SnGe<sub>2</sub>SeTe<sub>2</sub> (space group I4/mmm) / PET-OMat-S (machine-learned potential) / lowest zone-center optical phonon frequency (negative if imaginary) -88.49 1/cm
V2NbCu3 (space group P4/mmm) / PBEsol / lowest zone-center optical phonon frequency (negative if imaginary) 104.9 1/cm
LiCa<sub>2</sub>AgP<sub>2</sub> (space group P-6m2) / SevenNet-0 (machine-learned potential) / lowest zone-center optical phonon frequency (negative if imaginary) 27.00 1/cm
In5Al3P4Sb4 (space group R3m) / PET-OMAD-S (machine-learned potential) / lowest zone-center optical phonon frequency (negative if imaginary) 21.25 1/cm
Gd<sub>6</sub>As<sub>2</sub>P<sub>3</sub>Te (space group C2/m) / PBEsol / lowest zone-center optical phonon frequency (negative if imaginary) 61.89 1/cm
Dy<sub>2</sub>Pt<sub>5</sub>Si<sub>2</sub> (space group P4/mmm) / PET-OMat-S (machine-learned potential) / lowest zone-center optical phonon frequency (negative if imaginary) 67.80 1/cm
Sc<sub>4</sub>CGa<sub>2</sub> (space group I4/mmm) / HSE06 / lowest zone-center optical phonon frequency (negative if imaginary) 124.9 1/cm
Au<sub>3</sub>Sn<sub>4</sub> (space group C2/m) / PET-OMAD-S (machine-learned potential) / lowest zone-center optical phonon frequency (negative if imaginary) 19.29 1/cm
Hf<sub>3</sub>Si<sub>3</sub>N<sub>8</sub> (space group C2) / PET-MAD-S 1.6+D3(BJ) (machine-learned potential) / lowest zone-center optical phonon frequency (negative if imaginary) 64.68 1/cm
WCu<sub>8</sub> (space group I4/mmm) / EAM (force field) (remark: doubtful: it relaxed to a cell whose proportions differ from the given one's by over 8%) / lowest zone-center optical phonon frequency (negative if imaginary) -31.39 1/cm
LaLu<sub>3</sub>As<sub>4</sub> (space group Cmmm) / PET-OMat-S (machine-learned potential) / lowest zone-center optical phonon frequency (negative if imaginary) 68.21 1/cm
In3Ga2NAs4 (space group Cm) / PET-OMAD-S (machine-learned potential) / lowest zone-center optical phonon frequency (negative if imaginary) 43.93 1/cm
SrGa2 (space group P6/mmm), +3% uniaxial strain along [1-100] / r2SCAN / lowest zone-center optical phonon frequency (negative if imaginary) 69.56 1/cm
PdIn<sub>2</sub> (space group I4/mcm) / HSE06 / lowest zone-center optical phonon frequency (negative if imaginary) 77.41 1/cm
NaCl-type LuBi, -1.5% uniaxial strain parallel to [001] / PBEsol / lowest zone-center optical phonon frequency (negative if imaginary) 118.8 1/cm
tetragonal CHN (space group I4mm), P = 2 GPa / LDA / lowest zone-center optical phonon frequency (negative if imaginary) 306.8 1/cm